Computed values

According to r²SCAN with semicore states, an O atom (bonded to 1 Ga and 3 Zn at 1.83 to 2.31 Å) in Ga-Zn-O in the amorphous phase (Ga:Zn at. ratio 1:1) (defect-free, quenched sample 3) (remark: such values missed their lab check; a learned potential made the glass) has a ¹⁷O quadrupole coupling C_Q (eQV_zz/h) of -3.70 MHz. According to HSE06 on r²SCAN geometries, an O atom (bonded to 3 In and 1 Zn; 2.74 Å from the defect) at an O vacancy holding one H (charge -1; as H on metal; the missing O was bonded to 4 Zn; nearest metals Zn at 1.6 Å, Zn at 1.6 Å, Zn at 1.8 Å, Zn at 2.1 Å and Zn at 3.3 Å) in In-Zn-O in the amorphous phase (In:Zn at. ratio 1:2) (remark: such values missed their lab check; a learned potential made the glass; it may ionize in a larger cell; metals trap two of the electrons, and in HSE06 such forms are almost never as stable as charge +1) has a ¹⁷O quadrupole coupling C_Q (eQV_zz/h) of -2.36 MHz. At the HSE06 on r²SCAN geometries level, an O atom (bonded to 2 Ga and 1 Zn; 2.81 Å from the defect) at interstitial H (charge -1; as a hydroxyl; nearest metals Zn at 2.3 Å, Zn at 2.4 Å, In at 2.6 Å, Ga at 2.6 Å and Ga at 2.7 Å) in amorphous In-Ga-Zn oxide (In:Ga:Zn = 2:3:1) (remark: such values missed their lab check; a learned potential made the glass; metals trap two of the electrons, and in HSE06 such forms are almost never as stable as charge +1; includes a lasting rearrangement of the glass) shows a ¹⁷O quadrupole coupling C_Q (eQV_zz/h) of 4.63 MHz. At the LAK on r²SCAN geometries level, an O atom (bonded to 3 In and 1 Zn at 2.01 to 2.28 Å) in In-Zn-O in the amorphous phase (In:Zn at. ratio 5:1) (defect-free, quenched sample 6) (remark: such values missed their lab check; a learned potential made the glass) shows a ¹⁷O quadrupole coupling C_Q (eQV_zz/h) of -1.57 MHz.